r²SCAN predicts that GaAlB2Sb3As (Pm) has a mean bond length at the B site for 4-fold coordination of 2.335 Å and a mean bond length at the Ga site for 4-fold coordination of 2.518 Å.
r²SCAN gives Al3BP4 (Cm) a mean bond length at the B site for 4-fold coordination of 2.111 Å and a mean bond length at the Al site for 4-fold coordination of 2.340 Å.